DFT results

Formula  Space group  Case  Theory  Remark  Result
NaLaTi2O6  I-42m  -2.25% uniaxial strain along [001]  GGA-PBEsol  -  energy difference ΔE with respect to the unstrained lattice 5.618 meV/atom; stress along the uniaxial loading direction (positive for tension) -7.050 GPa
MoSeS  C2/m, monoclinic  +2% biaxial strain in the (100) plane  PBE+D3(BJ)  -  energy difference ΔE with respect to the unstrained lattice 10.66 meV/atom; average in-plane stress (tensile positive) 4.625 GPa
ordered Ge0.5Si0.5O2  C2, monoclinic  -2.4% biaxial strain in the (001) plane  MACE-MPA-0 (machine-learned potential)  -  energy difference ΔE with respect to the unstrained lattice 4.035 meV/atom; average in-plane stress (tensile positive) -1.690 GPa
ordered Ga0.5In0.5As0.5Sb0.5  P3m1, trigonal  +0.75% biaxial strain in the (0001) plane  GGA-PBE  -  energy difference ΔE with respect to the unstrained lattice 1.035 meV/atom; average in-plane stress (tensile positive) 0.730 GPa
Ti2MoPtSi4  Pm, monoclinic  +2% biaxial strain in the (001) plane  r²SCAN  -  energy difference ΔE with respect to the unstrained lattice 4.601 meV/atom; average in-plane stress (tensile positive) 1.198 GPa
scheelite-type NaO4I  I4_1/a, tetragonal  -3% biaxial strain in the (001) plane  PET-OMAD-S+D3(BJ) (machine-learned potential)  -  energy difference ΔE with respect to the unstrained lattice 6.664 meV/atom; average in-plane stress (tensile positive) -2.750 GPa
TaInSe2  P-6m2, hexagonal  +4.5% shear strain between [0001] and [1-100]  MACE-MPA-0 (machine-learned potential)  -  energy difference ΔE with respect to the unstrained lattice 1.525 meV/atom; τ 0.438 GPa
tetrataenite (NiFe)  -  -1.5% biaxial strain in the (001) plane  PET-OMat-S (machine-learned potential)  -  energy difference ΔE with respect to the unstrained lattice 3.651 meV/atom; average in-plane stress (tensile positive) -3.652 GPa
Pb3ZrTi2O9  Pm, monoclinic  -1.5% uniaxial strain along [010], other dimensions held  GGA-PBEsol  -  energy difference ΔE with respect to the unstrained lattice 2.137 meV/atom; stress along the uniaxial loading direction (positive for tension) -3.503 GPa
ScInGaN3  P3m1  -1.6% biaxial strain in the (10-10) plane  PET-OMAD-S (machine-learned potential)  -  energy difference ΔE with respect to the unstrained lattice 6.451 meV/atom; average in-plane stress (tensile positive) -6.055 GPa
Hf2TiCrN4  P2/m, monoclinic  +3% biaxial strain in the (100) plane, other dimensions held  MACE-MPA-0 (machine-learned potential)  -  energy difference ΔE with respect to the unstrained lattice 27.48 meV/atom; average in-plane stress (tensile positive) 13.30 GPa
zeta phase FeZn13  -  +3% shear strain between [100] and [010]  PET-OMat-S (machine-learned potential)  -  energy difference ΔE with respect to the unstrained lattice 1.861 meV/atom; τ 1.381 GPa
artroeite (H2PbAlO2F3)  -  -2.4% biaxial strain in the (001) plane  GGA-PBE  -  energy difference ΔE with respect to the unstrained lattice 4.335 meV/atom; average in-plane stress (tensile positive) -2.565 GPa
GeSiN2O  P2_1, monoclinic  +2% uniaxial strain along [010], other dimensions held  GGA-PBEsol  -  energy difference ΔE with respect to the unstrained lattice 3.899 meV/atom; stress along the uniaxial loading direction (positive for tension) 5.274 GPa
cubic perovskite LaAlO3  -  +0.5% biaxial strain in the (001) plane  LAK  -  energy difference ΔE with respect to the unstrained lattice 0.436 meV/atom; average in-plane stress (tensile positive) 1.875 GPa
ordered Hf0.75Zr0.25O2  P-4m2, tetragonal  +1.5% biaxial strain in the (100) plane, other dimensions held  GGA-PBEsol  -  energy difference ΔE with respect to the unstrained lattice 5.697 meV/atom; average in-plane stress (tensile positive) 5.885 GPa
CaSn3Se2S2  P4/mmm, tetragonal  +1% biaxial strain in the (001) plane  GGA-PBEsol  -  energy difference ΔE with respect to the unstrained lattice 2.281 meV/atom; average in-plane stress (tensile positive) 1.435 GPa
Co3PdB2  Fmm2  +3% uniaxial strain along [001], other dimensions held  GGA-PBEsol  doubtful  energy difference ΔE with respect to the unstrained lattice 9.629 meV/atom
rutile WO2  P42/mnm  +1.2% biaxial strain in the (001) plane  PET-OMAD-S (machine-learned potential)  -  energy difference ΔE with respect to the unstrained lattice 5.858 meV/atom; average in-plane stress (tensile positive) 7.141 GPa
TiCuAl2  Imm2  +4.5% uniaxial strain along [010], other dimensions held  SevenNet-0 (machine-learned potential)  -  energy difference ΔE with respect to the unstrained lattice 11.11 meV/atom; stress along the uniaxial loading direction (positive for tension) 5.085 GPa
zinc-blende InN  -  +1% biaxial strain in the (111) plane  PET-MAD-S 1.6 (machine-learned potential)  -  energy difference ΔE with respect to the unstrained lattice 2.800 meV/atom; average in-plane stress (tensile positive) 2.767 GPa
NbMo2  P-3m1, trigonal  +2.4% biaxial strain in the (0001) plane  PET-OMAD-S (machine-learned potential)  -  energy difference ΔE with respect to the unstrained lattice 14.31 meV/atom; average in-plane stress (tensile positive) 6.180 GPa
Cu2CdSnTe2S2  Fmm2, orthorhombic  +3% biaxial strain in the (001) plane  AM05  -  energy difference ΔE with respect to the unstrained lattice 8.019 meV/atom; average in-plane stress (tensile positive) 1.740 GPa
ordered Cd0.5Zn0.5S  R3m, rhombohedral  -0.5% biaxial strain in the (10-10) plane  Stillinger-Weber (force field)  -  energy difference ΔE with respect to the unstrained lattice 0.522 meV/atom; average in-plane stress (tensile positive) -0.761 GPa
ordered Hf0.5Zr0.5O2  P2_1/m, monoclinic  -0.5% uniaxial strain along [100]  PET-OMat-S (machine-learned potential)  -  energy difference ΔE with respect to the unstrained lattice 0.230 meV/atom; stress along the uniaxial loading direction (positive for tension) -1.303 GPa
Sn3S5Se  P3m1, trigonal  -2.25% biaxial strain in the (0001) plane, other dimensions held  PBE+D3(BJ)  -  energy difference ΔE with respect to the unstrained lattice 12.12 meV/atom; average in-plane stress (tensile positive) -3.867 GPa
V3Mn3Ga2N2  P-4m2, tetragonal  -1% biaxial strain in the (110) plane  MACE-MPA-0 (machine-learned potential)  -  energy difference ΔE with respect to the unstrained lattice 2.025 meV/atom; average in-plane stress (tensile positive) -2.713 GPa
LaRhGe3  I4mm, tetragonal  -2.4% biaxial strain in the (110) plane  MACE-MPA-0 (machine-learned potential)  -  energy difference ΔE with respect to the unstrained lattice 11.89 meV/atom; average in-plane stress (tensile positive) -3.979 GPa
Cd2HgS2Se  P3m1, trigonal  +1.6% biaxial strain in the (0001) plane, other dimensions held  PBE+D3(BJ)  -  energy difference ΔE with respect to the unstrained lattice 5.260 meV/atom; average in-plane stress (tensile positive) 1.896 GPa
LiC  Immm  +1.5% uniaxial strain along [001]  GGA-PBE  -  energy difference ΔE with respect to the unstrained lattice 0.373 meV/atom; stress along the uniaxial loading direction (positive for tension) 1.210 GPa
ordered Si0.5Sn0.5  R3m, rhombohedral  -0.5% biaxial strain in the (0001) plane  PET-OMat-S (machine-learned potential)  -  energy difference ΔE with respect to the unstrained lattice 0.434 meV/atom; average in-plane stress (tensile positive) -0.515 GPa
CoNi3Si8  Cmmm  +3% uniaxial strain along [001]  GFN1-xTB (tight binding)  -  energy difference ΔE with respect to the unstrained lattice 3.369 meV/atom; stress along the uniaxial loading direction (positive for tension) 1.978 GPa